Density: calculated and measured

Na3BP2O8 (C2/c). Calculations give 2.74 g/cm³ with r2SCAN. In the lab it is 2.72 g/cm³ (monoclinic, X-ray density).

rock-salt HfB (Fm-3m). Calculations give 11.43 g/cm³ with PBEsol, 11.07 g/cm³ with PBE, 11.19 g/cm³ with r2SCAN and 11.66 g/cm³ with LDA. Measurements give 12.8 g/cm³ (cubic B1, theoretical, from lattice).

K2PbBe2F8 (R-3m). Calculations give 4.48 g/cm³ with r2SCAN+rVV10, 4.39 g/cm³ with r2SCAN and 4.1 g/cm³ with PBE. Measurements give 4.29 g/cm³ (palmierite type, X-ray diffraction).

Ti2AlC MAX phase. Calculations give 3.999 g/cm³ with PBE, 4.107 g/cm³ with PBEsol, 4.06 g/cm³ with r2SCAN+rVV10 and 4.04 g/cm³ with r2SCAN. In the lab it is 4.1 g/cm³ (211 MAX phase), 4 g/cm³ (polycrystal, 298 K) and 4.11 g/cm³ (theoretical density from lattice parameters).

low-temperature phase MnBi. Calculations give 9.01 g/cm³ with r2SCAN and 9.22 g/cm³ with r2SCAN+rVV10. Measurements give 9.013 g/cm³ (low-temperature phase (LTP), calculated from unit cell).

CsTeF5 (Pnma). Calculations give 4.47 g/cm³ with r2SCAN+rVV10 and 4.21 g/cm³ with r2SCAN. Experiment gives 4.12 g/cm³ (orthorhombic, single crystal, measured density).

huntite-type YbAl3(BO3)4. Calculations give 4.55 g/cm³ with r2SCAN. In the lab it is 4.574 g/cm³ (single crystal, X-ray density, X-ray diffraction).

TlF (Pbcm). Calculations give 9.07 g/cm³ with r2SCAN+rVV10, 8.81 g/cm³ with vdW-DF-cx, 7.13 g/cm³ with PBE, 7.41 g/cm³ with PBE0 and 7.34 g/cm³ with HSE06. In the lab it is 8.36 g/cm³ (293 K), 8.2 g/cm³ and 8.23 g/cm³ (277 K).